Computed values

Formula  Symmetry  Case  Functional  Remark  Result
amorphous SiO₂ surface with an OH density of 4.1 nm⁻²  -  reaction C5H13O2Si* + H2O → C5H14O3Si + H* at a full inhibitor layer of trimethoxy(propyl)silane (bound by Si(nPr)(OMe)3 + H* → SiC5H13O2* + CH4O; 2.8 per nm²), in-plane cell area 1.45 nm²  r2SCAN+rVV10  this method missed its lab check on layers' densities and losses; one patch of a glass that a learned potential made; the slab has a lower form  ΔE‡ (from the adsorbed state) 1.39 eV; E_TS relative to the separated reactants 0.93 eV; reaction energy with the products still adsorbed, referenced to the separated reactants 0.16 eV; overall reaction energy, separated reactants to separated products 1.01 eV; desorption energy of the gaseous by-product 0.84 eV
Nb4AlC3  P63/mmc  r2SCAN structure  HSE06 + Boltzmann transport with a constant mean free path  the same calculation in r2SCAN missed its lab check; so anisotropic that a polycrystal's value can lie far from the mean  Hall carrier concentration n_H at 295 K (from the magnitude of the mean R_H) 0.673 ×10²² cm⁻³; μ_Hall/ℓ (T = 295 K, MFP ℓ in nm) 4.03 cm² V⁻¹ s⁻¹